CoRuSe4 in P21/c was studied in r2SCAN meta-GGA, where its abs(C$_Q$) for Ru equals 45.2 MHz and its highest Ru NQR frequency equals 12.8 MHz.
Within r2SCAN+rVV10, C$_{22}$H$_{26}$N$_4$O$_2$S$_2$ in P$\bar{1}$ is found to have an abs(C$_Q$) for S of 34.3 MHz and a highest S NQR frequency of 18.7 MHz.